formula	case	functional	remark	result
Si(110)/SiO₂ interface	Si dangling bond (backed by three Si, a centre of the Pb family) near the interface, 0.9 Å into the Si from interface 1, total charge 0, reaction: Si• + H2O → Si-OH + H	HISS	one path at one site in one model; the bonds that change differ from those named; the released atom ends up bonded, not free; not checked against measurements	reverse reaction barrier 1.10 eV
otherwise adsorbate-free Si(001)-(2×1) slab containing rebonded SB steps	reaction CH3* + H* → CH4(g) (recombinative desorption) at two neighbouring rebonded atoms at a step's foot (Si-CH3 and Ge-H), A = 4.73 nm² per surface cell	r²SCAN+rVV10	this method missed its lab check on barriers; its electronic state is in doubt; other bonds change too; the steps were kept buckled, though a level form with spins is lower in some methods	barrier for the back reaction of the adsorbed products 1.21 eV
Si_2O≡Si dangling bond near the Si(001)/HfO₂ interface	0.6 Å into the Si from interface 2, the lower (001) face of Si against HfO2, total charge +1, reaction: Si-H + H on an anion → bare Si + H2	DFT-r2SCAN	one path at one site in one model; the same calculation in HSE06 missed its lab check	reverse reaction barrier 0.05 eV
threefold-coordinated Ga atom with one dangling bond and three N neighbours, near the interface between SiO₂ and the polar faces of GaN	0.7 Å into the GaN from interface 1, the Ga face, (0001), of GaN against SiO2, total charge 0, reaction: Ga-H → bare Ga + H on a nearby anion	DFT-r2SCAN	one path at one site in one model; the end is hardly a minimum; not checked against measurements	reverse reaction barrier 0.02 eV; reaction energy ΔE_r (E_FS − E_IS) 1.67 eV
AlN(0001) with adsorbed H	reaction GaCH3(g) + H* → GaH(CH3)* (insertion in a surface bond) at a surface Al atom, fractional H surface coverage 0.75, slab supercell with 1.00 nm² surface area per side	r²SCAN+rVV10	not checked against measurements; other bonds change too; the saddle may be that of another motion	activation energy of the reverse reaction 1.37 eV
fluorinated anatase TiO2(001), with 4.7 terminal F per nm²	etch step *TiF + *O + HF(g) + H2O(g) → *TiF-F + *O-H + H2O(g) (HF splitting its H-F bond over TiF and O, with H2O as the proton's relay), surface area of 1.28 nm² per cell	ωB97M-V//r²SCAN+rVV10	not checked against measurements; a barrierless path may exist; a higher saddle may lie on the way; the saddle covers only a later part of the step; the saddle covers only part of the step	E_TS − E_products(ads) 0.46 eV
β-Si₃N₄(0001) surface with 6.0 NH₂ groups and 6.0 NH groups per nm²	etch step (*N)2(*NH)Hf(NH2) + HF(g) + H2O(g) → (*N)2(*NH)HfF + H2O(g) + NH3(g) (HF replacing NH2, with H2O as the proton's relay; Hf in place of the reacting Si atom; the site also has a dative bond to *NH), simulation cell of 1.50 nm²	rev-vdW-DF2//r²SCAN+rVV10	r2SCAN+rVV10 missed its lab check on barriers; a barrierless path may exist; a higher saddle may lie on the way; the saddle covers only a later part of the step; the saddle covers only part of the step; the saddle may be that of another motion	transition-state energy relative to the adsorbed products 0.19 eV
H-terminated Si(100)-(2×1), one H per dimer atom	etch step (*Ge)2(*SiH)SiF + HF(g) + H2O(g) → (*Ge)(*SiH)SiF2 + *GeH + H2O(g) (HF breaking the Si-Ge back bond, with H2O as the proton's relay; Ge in place of two of the site's Si neighbours), surface area of 1.18 nm² per cell	ωB97M-V//r²SCAN+rVV10	r2SCAN+rVV10 missed its lab check on barriers; a higher saddle may lie on the way; the saddle covers only a later part of the step; the saddle covers only part of the step	E_TS − E_products(ads) 1.49 eV
Cu(111) at a terrace loading of 1.1 H/nm²	etch step *Cu + *H → CuH(g) (the Cu is an adatom, and takes H from the terrace), surface area of 0.88 nm² per cell	rev-vdW-DF2//r²SCAN+rVV10	not checked against measurements; a higher saddle may lie on the way; the product is barely a minimum	E_TS − E_products(ads) 0.01 eV
fluorinated monoclinic ZrO2(-111), with 18.0 F per nm²	etch step HCl(g) → Cl (on 1 Zr) + H (on 1 O) (HCl splitting its H-Cl bond, starting over Zr and O), simulation cell of 1.33 nm²	RPBE//r²SCAN+rVV10	not checked against measurements; a higher saddle may lie on the way; the saddle covers only a later part of the step; the saddle covers only part of the step; the surface is metastable, as it has a lower form	reverse barrier height -0.04 eV
regular Si-O bond near the interface of HfO2/SiO2 on Si0.75Ge0.25(001) strained to Si	0.5 Å into the amorphous SiO2 from interface 1, the upper (001) face of Si0.75Ge0.25 against SiO2, total charge 0, reaction: Si-O + H2O → Si-OH + H-O	DFT-HSE06	one path at one site in one model; may include a change elsewhere in the stack; the end differs between HSE06 and r2SCAN; not checked against measurements	reverse reaction barrier 1.00 eV; reaction energy ΔE_r (E_FS − E_IS) 1.71 eV
2Si+1Al-backed N dangling-bond trap near Si₃N₄ on polar-face Al₀.₂₅Ga₀.₇₅N	1.2 Å into the amorphous Si3N4 from interface 1, the metal face, (0001), of Al0.25Ga0.75N against Si3N4, total charge 0, reaction: N• + H2 → N-H + H	LC-ωPBE	one path at one site in one model; the released atom ends up bonded, not free; an end point may not be fully relaxed; more than one step, with one saddle converged; the path dips below its end; no saddle lies above both ends; not checked against measurements	reverse reaction barrier 0.89 eV
missing O atom near the interface of a HfSiO₄ film on Si(001)	0.4 Å into the amorphous HfSiO4 from interface 1, the upper (001) face of Si against HfSiO4, total charge +1, reaction: H in the O vacancy → the vacancy + H on a nearby anion	DFT-HSE06	one path at one site in one model; the products have a lower arrangement; not checked against measurements	reverse reaction barrier 0.41 eV; reaction energy ΔE_r (E_FS − E_IS) 1.48 eV
an N dangling bond (backed by two Si) near the interface of Si3N4 on the polar faces of GaN	2.4 Å into the amorphous Si3N4 from interface 2, the N face, (000-1), of GaN against Si3N4, total charge 0, reaction: N-H + H′2 → N-H′ + HH′	HISS	one path at one site in one model; an end point may not be fully relaxed; more than one step, with one saddle converged; not checked against measurements	reverse reaction barrier 1.22 eV
α-cristobalite SiO2(101) with 4.9 single silanols per nm²	reaction O-Hf(NEt2)3* + H2O + H2O → O-Hf(NEt2)2(OH)* + HNEt2 + H2O (co-reactant's ligand exchange; following O-H* + Hf(NEt2)4 → O-Hf(NEt2)3* + HNEt2; the grafted Hf is bonded to one O and one OH of the surface), 1.63 nm² cell	RPBE//r²SCAN+rVV10	r2SCAN+rVV10 missed its lab check on barriers; a barrierless path may exist; a higher saddle may lie on the way; a lower path may exist; other bonds change too	barrier for the back reaction of the adsorbed products 1.41 eV; ΔE‡_overall, largest rise from any state to a subsequent one, desorption step included 0.71 eV
As_2O≡Ga• centre near the interface of Al₂O₃ on cation-terminated In₀.₅Ga₀.₅As(001)	0.5 Å into the In0.5Ga0.5As from interface 2, the lower cation-terminated (001) face of In0.5Ga0.5As against Al2O3, total charge 0, reaction: Ga• + H2O → Ga-OH + H	RPBE	one path at one site in one model; the released atom ends up bonded, not free; the products have a lower arrangement; not checked against measurements	reverse reaction barrier 0.21 eV
H/GaN(000-1), with the reaction site excluded from the H coverage	reaction CH3* + H* → CH4(g) (recombinative desorption) at two neighbouring top atoms (N-CH3 and N-H), fractional H surface coverage 0.75, slab supercell with 1.05 nm² surface area per side	rev-vdW-DF2//r²SCAN+rVV10	r2SCAN+rVV10 missed its lab check on barriers; a higher saddle may lie on the way; a spin crossing wasn't calculated; its electronic state is in doubt; the saddle covers only part of the step	barrier for the back reaction of the adsorbed products 0.34 eV
ordinary Si-O bond in the near-interface region of a-SiO₂ on a-InGaZnO₄, model 2	0.8 Å into the amorphous SiO2 from interface 2, total charge 0, reaction: Si-O + H2 → Si-H + H-O	HISS	one path at one site in one model; an end point may not be fully relaxed; more than one step, with one saddle converged; not checked against measurements	reverse reaction barrier 0.30 eV
missing O atom near the interface of amorphous ZrO₂ with amorphous SiO₂	2.7 Å into the amorphous ZrO2 from interface 1, total charge +1, reaction: H in the O vacancy → the vacancy + H on a nearby anion	DFT-r2SCAN	one path at one site in one model; the products have a lower arrangement; not checked against measurements	reverse reaction barrier 0.37 eV; reaction energy ΔE_r (E_FS − E_IS) 2.45 eV
a regular Zn-O bond near the interface of amorphous Al2O3 on amorphous InGaZn4O7	0.2 Å into the amorphous Al2O3 from interface 1, total charge 0, reaction: among the atoms of Zn-O + HF, a step that breaks Zn-O, O-H, O-Al, Al-O, Al-O, Al-O, Al-O and F-H and forms Ga-O, O-Al, O-Al, O-Al, Al-O, Al-F, Al-O, Al-O, Al-O, Al-F, Al-O and O-H	DFT-r2SCAN	one path at one site in one model; a more direct path may be much lower; an end point may not be fully relaxed; more than one step, with one saddle converged; the products have a lower arrangement; not checked against measurements	reverse reaction barrier 0.74 eV
a regular Ge-Ge bond near the interface of GeO2 on Ge(001)	1.1 Å into the Ge from interface 1, total charge +1, reaction: Ge-H-Ge → Ge-Ge + H on a nearby anion	DFT-HSE06	one path at one site in one model; more than one step, with one saddle converged; the products have a lower arrangement; not checked against measurements	reverse reaction barrier 1.47 eV
near-interface Si dangling bond with three Si back-bonds at Si₂N₂O/Si(001)	1.0 Å into the Si from interface 2, total charge 0, reaction: Si• + H2 → Si-H + H	DFT-r2SCAN	one path at one site in one model; the released atom ends up bonded, not free; an end point may not be fully relaxed; the path dips below its end; the same calculation in HSE06 missed its lab check	reverse reaction barrier 0.87 eV; reaction energy ΔE_r (E_FS − E_IS) -0.07 eV
near-interface V_O, a-Al₂O₃ on bixbyite In₂O₃(001)	5.2 Å into the amorphous Al2O3 from interface 1, total charge +1, reaction: H in the O vacancy → the vacancy + H on a nearby anion	HISS	one path at one site in one model; may include a change elsewhere in the stack; the products have a lower arrangement; not checked against measurements	reverse reaction barrier 0.19 eV; reaction energy ΔE_r (E_FS − E_IS) 2.41 eV
bare m-HfO₂(-111)	reaction MoF6 → MoF5* + F* (dissociative adsorption), A = 1.31 nm² per surface cell	ωB97M-V//r²SCAN+rVV10	r2SCAN+rVV10 missed its lab check on barriers; a further reaction gives a lower product; a higher saddle may lie on the way; a lower path may exist; the saddle covers only a later part of the step	activation energy of the reverse reaction 0.05 eV
clean (001) surface of silicon with 2×1 periodicity	reaction GeH4(g) → GeH3* + H* (dissociative adsorption; GeH3 goes to the Si atom and H to the As atom) at the two atoms of one dimer (bare Si and bare As), A = 2.36 nm² per surface cell	rev-vdW-DF2//r²SCAN+rVV10	r2SCAN+rVV10 missed its lab check on barriers; a lower path may exist; other bonds change too; the product isn't quite the equation's	activation energy of the reverse reaction 0.53 eV
an O vacancy near the interface of amorphous Al2O3 on amorphous In3GaZn2O8	1.3 Å into the amorphous Al2O3 from interface 1, total charge +1, reaction: H in the O vacancy → the vacancy + H on a nearby anion	DFT-r2SCAN	one path at one site in one model; an end point may not be fully relaxed; not checked against measurements	reverse reaction barrier 1.10 eV
an O vacancy near the interface of amorphous HfO2 on monolayer WS2	3.2 Å into the amorphous HfO2 from interface 1, total charge +1, reaction: H in the O vacancy → the vacancy + H on a nearby anion	HISS	one path at one site in one model; the products have a lower arrangement; not checked against measurements	reverse reaction barrier 0.57 eV; reaction energy ΔE_r (E_FS − E_IS) 2.07 eV
host O atom near the interface of a-Al₂O₃ on a-InGa₃Zn₂O₈	0.8 Å into the amorphous InGa3Zn2O8 from interface 2, total charge +1, reaction: O-H → H on another O, sought towards the channel's middle	DFT-HSE06	one path at one site in one model; an end point may not be fully relaxed; a higher saddle may be missing; not checked against measurements	reverse reaction barrier 0.59 eV
OH-terminated α-Al₂O₃(0001) with a bridging-OH coverage of 15.3 per nm²	reaction O-H* + Mo(NtBu)2(NMe2)2 → O-Mo(NtBu)2(NMe2)* + HNMe2 (first ligand exchange), A = 1.37 nm² per surface cell	ωB97M-V//r²SCAN+rVV10	r2SCAN+rVV10 missed its lab check on barriers; other bonds change too	barrier for the back reaction of the adsorbed products 0.50 eV
a Si dangling bond (backed by two N and one O) near the interface of Si4O5N2 on Si(001)	1.9 Å into the amorphous Si4O5N2 from interface 1, total charge +1, reaction: Si-H + H on an anion → bare Si + H2	DFT-r2SCAN	one path at one site in one model; the bonds that change differ from those named; not checked against measurements	reverse reaction barrier 0.97 eV
threefold-coordinated Si atom (C_3≡Si•) near the interface of SiO₂ on polar 4H-SiC faces	0.8 Å into the 4H-SiC from interface 1, the Si face, (0001), of 4H-SiC against SiO2, total charge 0, reaction: Si-H → bare Si + H in a nearby bond	DFT-r2SCAN	one path at one site in one model; the bonds that change differ from those named; a lower spin state wasn't relaxed; the same calculation in HSE06 missed its lab check	reverse reaction barrier 1.88 eV
host O atom near the interface of a-HfO₂ on a-InGaZn₄O₇	2.9 Å into the amorphous InGaZn4O7 from interface 2, total charge +1, reaction: O-H → H on another O, sought towards the channel's middle	HISS	one path at one site in one model; not checked against measurements	reverse reaction barrier 0.16 eV